Calculated properties

Q: What does HSE06 give for monoclinic Ca₃HfZr₂N₆ [#12]?
A: The theoretical band gap is 1.41 eV.

Q: What does HSE06 give for rhombohedral dizirconium carbide [#166]?
A: The theoretical band gap is 0.00 eV.

Q: What does HSE06 give for tetragonal Cd₃La₄Ge [#123]?
A: The theoretical band gap is 0.00 eV.

Task: estimate the HSE06 result for trigonal ordered Hg₀.₅Zn₀.₅Se₀.₂₅Te₀.₇₅ [#156].
Answer: theoretical band gap 0.32 eV

Task: estimate the PBEsol result for InGaAl2B2P6 [P1].
Answer: theoretical band gap 0.61 eV

Task: estimate the PBEsol+D3(BJ) result for KLiO [Cmce].
Answer: theoretical band gap 2.48 eV

Q: What does LDA give for the (100) surface plane of tetragonal PtNi₂Cu₅ [#139] (9.0 Å thin film)?
A: The theoretical band gap is 0.00 eV.

Task: estimate the PBEsol result for the (100) surface plane of orthorhombic potassium tin tribromide [#63] (6.4 Å thin film).
Answer: theoretical band gap 1.17 eV

Q: What does HSE12 give for the (100) surface plane of monoclinic In₂AlAs₃ [#5] (12.6 Å thin film)?
A: The theoretical band gap is 1.82 eV.

Q: What does SCAN give for Sr4Ga2SiGeN2 [Pm] (remark: doubtful: the gap is so narrow that the bands may be crossed or inverted)?
A: The theoretical band gap is 0.14 eV.

Q: What does PBEsol give for the (010) surface plane of orthorhombic Sr₃Pd₂As₃ [#63] (11.2 Å thin film)?
A: The theoretical band gap is 0.00 eV.

Task: estimate the HISS result for Y2Sn3Si [C2221].
Answer: theoretical band gap 0.00 eV